Simulation summary

At the DFT-r2SCAN level, the (2 1 3) surface plane of Al3 Cr1 [I4/mmm] shows a work function of 4.26 eV.

According to DFT-r2SCAN, the (411) surface of TiPt8 [I4/mmm] has a work function of 5.29 eV.